Calculated properties

| crystal | symmetry | system | observed | functional | remark | result |
|---|---|---|---|---|---|---|
| ScTl5S4 | C2/m | sheet, 2 layers | - | DFT-HSE06 | - | theoretical smallest direct gap 2.024 eV |
| corundum-type V2O3 | R-3c | - | a = 4.954, c = 14.008 Å (karelianite), density = 4.87 g/cm³ (293 K) | DFT-r2SCAN | - | lattice constant a 4.981 Å; lattice constant c 14.04 Å; density 4.949 g/cm³; mean distance to the nearest neighbour 1.973 Å; mean distance from V to its 6 nearest neighbours 2.021 Å |
| CdHgZn2Te4 | P-4m2 | - | - | PET-OMAD-S (machine-learned potential) | - | elastic constant C44 24.03 GPa; Poisson's ratio (Hill average) 0.326 |
| Cs2TeO2F4 | C2/m | oxygen-site nitrogen (N_O), on 1 of 8 sublattice sites | - | DFT-r2SCAN | - | substitution energy 4.83 eV |
| ZrIn3 | I4/mmm | neutral interstitial hydrogen (H_i), In-rich limit, 36-atom supercell | - | DFT-HSE06 | doubtful: it includes the strain energy of another functional's geometry | defect formation energy 0.34 eV |
| Sc4CuAg3O8 | Imm2 | - | - | SevenNet-0 (machine-learned potential) | - | energy of formation -2.34 eV per atom |
| MnCuGa | P-6m2 | - | - | DFT-PBEsol | - | bulk modulus 133 GPa |
| WTiO4 (100) surface | P21212 | film 7.0 angstroms in thickness | - | DFT-PBEsol | - | work function 5.16 eV |
| cubic perovskite strontium ferrate(IV) | Pm-3m | strontium-site tantalum (Ta_Sr), on 1 of 7 sublattice sites | - | DFT-r2SCAN | - | change in volume per atom 3.166 % |
| Mg2B | P-3m1 | (11-20) surface, 9.4 Å film | - | DFT-r2SCAN | - | mean distance to the nearest neighbour 2.395 Å; distance between the film's outermost nuclei 8.259 Å; shortest distance between two atoms 1.611 Å |
| Fe2Co3 | - | (0001) film, around 8 Å thick, {111} surface in the parent cubic setting, substitutional Mn on the outermost Co sites | - | DFT-HSE06 | - | largest spin moment on one atom 4.231 μB |
| TaNb3As2P2 | Cm | - | - | DFT-PBEsol | - | volume 16.3 Å³ per atom |